formula, symmetry, case, method, remark, result
SnO, -, 2D slab, r²SCAN, -, unit-cell parameter a 3.765 angstrom; avg. NN distance rNN 2.219 angstrom; distance between the outermost atomic planes 2.351 angstrom
GeSi2O6, C222, -1% uniaxial strain along [100], optB88-vdW, -, strain energy 0.793 meV per atom; stress along the uniaxial loading direction (positive for tension) -1.088 GPa
HfZrSn₂Se₈, -, "2D slab, uniaxially strained by +2.4% along a shortest lattice vector, transverse dimensions unchanged", PBEsol, -, workfunction 5.92 eV
Zr₃Ta₂Nb₂N₇, R3m, -, LDA, doubtful: it includes the strain energy of another functional's geometry, enthalpy of formation -1.95 eV atom⁻¹